gas-phase dissociation Hf(MeCp)Me(OMe) → Hf(MeCp)Me + OCH3
functional: B2GP-PLYP-D3(BJ)//ωB97X-D3(BJ)
remark: not checked against measurements
bond dissociation energy D_0: 5.39 eV

gas-phase dissociation SiMe(SH) → Si(SH) + CH3
functional: ωB97M-V//ωB97X-D3(BJ)
remark: not checked against measurements
bond dissociation energy D_0: 3.15 eV

the gas-phase dissociation RuBr3 → RuBr2 + Br
functional: CCSD(T)//ωB97X-D3(BJ)
remark: not checked against measurements
bond dissociation energy D_0: 1.95 eV

the gas-phase dissociation SiHBr2I → SiHBr2 + I
functional: PBE0-D3(BJ)//ωB97X-D3(BJ)
remark: not checked against measurements
bond dissociation energy D_0: 3.03 eV